Calculated properties

[r2SCAN+rVV10] lone Ti ad-atom on Al(111): distance to the nearest Al atom (at the easiest hop's saddle) = 2.59 Å, height above the clean surface's outermost atom (at the easiest hop's saddle) = 1.99 Å, magnitude of its Hirshfeld spin moment (at the easiest hop's saddle) = 2.04 μB